DFT results

Crystal	Space group	System	Method	Remark	Result
FrSnAs	P63mc	(10-10) surface, 7.3 Å film	HISS+SOC	doubtful: it includes the strain energy of another functional's geometry	E_surf 0.42 J/m²
monoclinic Ba2Pd6BSb	C2/m, monoclinic	neutral Ba vacancy (V_Ba), 30-atom cell, from the pure elements	MS0	doubtful: it includes the strain energy of another functional's geometry	E_f 3.53 eV
rhombohedral ordered BaMg1.5Zn0.5	R-3m, rhombohedral	neutral interstitial H (H_i), 24-atom cell	DFT-HSE06	-	density of states within about 0.4 eV of the Fermi energy 0.734 states/eV per atom
monoclinic K2TlInO4	P2/m, monoclinic	neutral O vacancy (V_O) (next to 2 In and 1 Tl), 32-atom cell, from the pure elements	r²SCAN+D3(BJ)-ATM	-	E_f 3.57 eV
Ni6Au2Sn7Pb5	Pm	-	DFT-PBEsol	-	E_f -0.11 eV atom⁻¹
V2P	Pnma	Hf substituting for V (13-fold site), 1 in 16	DFT-HSE06	-	substitutional energy -0.43 eV
tetragonal La2Au3ZnGa4	P-4m2, tetragonal	neutral La-on-Ga antisite (La_Ga) (site 3 of 3), 30-atom cell	DFT-r2SCAN	-	density of states within about 0.4 eV of the Fermi energy 0.429 states/eV per atom
cubic PdIn	Pm-3m, cubic	Pd-site Ru (Ru_Pd), 1 in 16	DFT-HSE06	-	substitutional energy 1.27 eV